Crystal & Symmetry & Functional & Result \\
\hline
Ni2Pd & Fd-3m & r²SCAN & states at the Fermi level per eV per atom of its element (Ni 3d) 1.57; states at the Fermi level per eV per atom of its element (Pd 4d) 0.79 \\
SrPd & Pnma, #62 & r²SCAN & mean Bader basin volume (Sr) 21.0 Å³; mean Bader basin volume (Pd) 33.4 Å³ \\
Mo$_{4}$Mn$_{3}$ & P6/mmm, #191 & r²SCAN & wavelength (dip in reflectance) 410 nm; reflectance (dip in reflectance) 55 % \\
Na$_{2}$NpI$_{8}$ & C2/m, #12 & r2SCAN+rVV10 & magnetisation 0.058 T; spin polarisation at Fermi level 78 % \\